Calculated properties

1. Bi2CoRhO6 (space group P21/c): r2SCAN+U n(Bi 6s) per atom summed over filled states 1.8, normalized first moment of the occupied Bi 6s projected density of states about E_F -9.02 eV, n(Bi 6p) per atom summed over filled states 1.3, normalized first moment of the occupied Bi 6p projected density of states about E_F -4.65 eV, n(Co 3d) per atom summed over filled states 7.2, normalized first moment of the occupied Co 3d projected density of states about E_F -3.48 eV
2. LaNi₂ (space group P6/mmm): r2SCAN meta-GGA n(La 5d) per atom summed over filled states 2.3, normalized first moment of the occupied La 5d projected density of states about E_F -2.49 eV, n(La 4f) per atom summed over filled states 0.2, normalized first moment of the occupied La 4f projected density of states about E_F -1.83 eV, n(Ni 3d) per atom summed over filled states 8.9, normalized first moment of the occupied Ni 3d projected density of states about E_F -2.00 eV
3. LaCu4Au (space group F-43m): r2SCAN meta-GGA n(Au 5d) per atom summed over filled states 9.6, normalized first moment of the occupied Au 5d projected density of states about E_F -4.68 eV
4. AlSnIrO₆ (space group P3̄1c): r2SCAN meta-GGA n(Al 3p) per atom summed over filled states 0.6, DOS-weighted average of E − E_VBM over occupied Al 3p states -5.42 eV, n(Sn 5s) per atom summed over filled states 0.7, DOS-weighted average of E − E_VBM over occupied Sn 5s states -8.02 eV, n(Sn 5p) per atom summed over filled states 0.9, DOS-weighted average of E − E_VBM over occupied Sn 5p states -5.72 eV
5. Sr3Pa2MgP6 (space group C2/m): r2SCAN+rVV10 n(Pa 6d) per atom summed over filled states 3.0, n(Pa 5f) per atom summed over filled states 1.6, DOS-weighted average of E − E_VBM over occupied Pa 5f states -0.59 eV, n(P 3p) per atom summed over filled states 4.2, DOS-weighted average of E − E_VBM over occupied P 3p states -1.22 eV
6. LiBrF₆ (space group C2/m): r2SCAN+rVV10 n(Br 4p) per atom summed over filled states 2.2, DOS-weighted average of E − E_VBM over occupied Br 4p states -7.17 eV, n(F 2p) per atom summed over filled states 5.4, DOS-weighted average of E − E_VBM over occupied F 2p states -2.73 eV
7. Rb₂PaS₃ (space group C2/m): r2SCAN+rVV10 n(Rb 4p) per atom summed over filled states 6.0, DOS-weighted average of E − E_VBM over occupied Rb 4p states -11.91 eV, n(Pa 6d) per atom summed over filled states 2.3, n(Pa 5f) per atom summed over filled states 1.8, DOS-weighted average of E − E_VBM over occupied Pa 5f states -1.17 eV, n(S 3p) per atom summed over filled states 4.8
8. Ti₃Nb₂Mo₃ (space group Immm): r2SCAN meta-GGA n(Ti 3d) per atom summed over filled states 2.8, normalized first moment of the occupied Ti 3d projected density of states about E_F -1.45 eV, n(Nb 4d) per atom summed over filled states 4.3, normalized first moment of the occupied Nb 4d projected density of states about E_F -1.87 eV, n(Mo 4d) per atom summed over filled states 5.4, normalized first moment of the occupied Mo 4d projected density of states about E_F -1.78 eV